A neutral Ru-on-Cu antisite (site 3 of 3) in Ti6RuCu5 in Cm (36-atom cell) was studied in PBEsol, where its density of states within about 0.4 eV of the Fermi level equals 0.819 states/eV per atom.